Computed values

Task: estimate the r²SCAN result for the bcc V(110) / bcc Mo(110) junction (listed from the bottom up, strained by up to 2.8%, close-packed rows parallel) (remark: this method missed its lab check; an idealized interface).
Answer: work of adhesion (between the lower V and the upper Mo) 5.81 J/m²

Task: estimate the RPBE result for the bcc W(110) / Si-terminated fluorite NiSi2(111) junction (listed from the bottom up, matched at 15:8 surface cells, strained by up to 2%, each crystal's close-packed rows turned from the last one's by 5°) (remark: the same calculation in r2SCAN missed its lab check; an idealized interface).
Answer: work of adhesion (between the lower W and the upper NiSi2) 2.78 J/m²

Task: estimate the r²SCAN result for the bcc Mo(110) / D022 Al3Hf(112) junction (listed from the bottom up, matched at 12:3 surface cells, strained by up to 0.8%, close-packed rows parallel) (remark: this method missed its lab check; an idealized interface).
Answer: work of adhesion (between the lower Mo and the upper Al3Hf) 4.13 J/m²

Q: What does GGA-PBEsol give for the bcc W(110) / 1 atomic plane of bcc Mo(110) / bcc W(110) junction (listed from the bottom up, strained by up to 0.4%, close-packed rows parallel) (remark: the same calculation in r2SCAN missed its lab check; an idealized interface)?
A: The work of adhesion (between the Mo and the upper W) is 6.78 J/m².

Task: estimate the RPBE result for the coincidence interface of Ir(111) with N-terminated WC-type TaN(0001) (matched at 16:13 surface cells, rotated by 13.9°, TaN strained by 2.7% and 2.7%) (remark: the same calculation in r2SCAN missed its lab check; an idealized interface; the parted face is only metastable).
Answer: work of adhesion 1.47 J/m² and work of separation (each face keeping its interfacial atoms) 2.06 J/m²

Task: estimate the vdW-DF-cx result for the bcc W(110) / one sheet of graphene / bcc W(110) junction (listed from the bottom up, matched at 8:11:8 surface cells, strained by up to 2%, each crystal's close-packed rows turned from the last one's by 11° then 11°, taking the sheet's zigzag rows) (remark: the same calculation in r2SCAN missed its lab check; an idealized interface; a layer is distorted or partly rebuilt).
Answer: work of adhesion (between the graphene and the upper W) 1.44 J/m²

Task: estimate the RPBE result for the hcp Ru(0001) / 4 atomic planes of rock-salt TiC(001) / hcp Ru(0001) junction (listed from the bottom up, matched at 15:10:15 surface cells, strained by up to 1.8%, each crystal's close-packed rows turned from the last one's by 4° then 4°) (remark: the same calculation in r2SCAN missed its lab check; an idealized interface).
Answer: work of adhesion (between the TiC and the upper Ru) 2.61 J/m²

Task: estimate the RPBE result for the C54 TiSi2(001) / 4 atomic planes of bcc Mo(110) / C54 TiSi2(001) junction (listed from the bottom up, matched at 4:11:4 surface cells, strained by up to 2.6%, each crystal's close-packed rows turned from the last one's by 13° then 13°, with a the shortest axis and c the longest) (remark: the same calculation in r2SCAN missed its lab check; an idealized interface).
Answer: work of adhesion (between the Mo and the upper TiSi2) 3.53 J/m²

Q: What does RPBE give for the L10 TiAl(101) / 4 atomic planes of hcp Ru(0001) / L10 TiAl(101) junction (listed from the bottom up, matched at 2:4:2 surface cells, strained by up to 2.7%, close-packed rows parallel, the two leads aligned) (remark: the same calculation in r2SCAN missed its lab check; an idealized interface)?
A: The work of adhesion (between the Ru and the upper TiAl) is 4.33 J/m².

Q: What does GGA-PBEsol give for the L12 Al3Sc(111) / C11b WSi2(110) junction (listed from the bottom up, matched at 4:7 surface cells, strained by up to 2%, each crystal's close-packed rows turned from the last one's by 10°) (remark: the same calculation in r2SCAN missed its lab check; an idealized interface)?
A: The work of adhesion (between the lower Al3Sc and the upper WSi2) is 2.76 J/m².

Q: What does r²SCAN give for the bcc Mo(110)/bcc Ta(110) (2 ML)/bcc Mo(110) trilayer (listed from the bottom up, strained by up to 3.1%, close-packed rows parallel) (remark: this method missed its lab check; an idealized interface)?
A: The work of adhesion (between the Ta and the upper Mo) is 6.01 J/m².

Q: What does r²SCAN give for the bcc Mo(110) / FeB-type TiSi(010) junction (listed from the bottom up, matched at 14:3 surface cells, strained by up to 1.6%, each crystal's close-packed rows turned from the last one's by 1°) (remark: this method missed its lab check; an idealized interface; it has moments that may be an artifact; a lower structure may exist)?
A: The work of adhesion (between the lower Mo and the upper TiSi) is 3.73 J/m².

Q: What does RPBE give for the L12 Al3Sc(111) / CsCl-type IrAl(110) junction (listed from the bottom up, matched at 5:12 surface cells, strained by up to 1.8%, each crystal's close-packed rows turned from the last one's by 19°) (remark: the same calculation in r2SCAN missed its lab check; an idealized interface; a layer is distorted or partly rebuilt)?
A: The work of adhesion (between the lower Al3Sc and the upper IrAl) is 2.20 J/m².

Q: What does RPBE give for the Ti-terminated C49 TiSi2(010) / 4 atomic planes of hcp Ru(0001) / Ti-terminated C49 TiSi2(010) junction (listed from the bottom up, matched at 6:12:6 surface cells, strained by up to 2.4%, each crystal's close-packed rows turned from the last one's by 13° then 13°) (remark: the same calculation in r2SCAN missed its lab check; an idealized interface)?
A: The work of adhesion (between the Ru and the upper TiSi2) is 3.36 J/m².

Q: What does r²SCAN give for the coherent interface of Al(111) with Ti-terminated TiN(111) (matched at 1:1 surface cells, rotated by 0°, TiN strained by -5.6% and -5.6%) (remark: this method missed its lab check; an idealized interface; the partner is strained, as a thick film wouldn't be)?
A: The work of adhesion is 4.18 J/m².

Q: What does RPBE give for the bcc Mo(001) / 4 atomic planes of rock-salt TiN(001) / bcc Mo(001) junction (listed from the bottom up, strained by up to 2.6%, close-packed rows parallel) (remark: the same calculation in r2SCAN missed its lab check; an idealized interface)?
A: The work of adhesion (between the TiN and the upper Mo) is 4.04 J/m².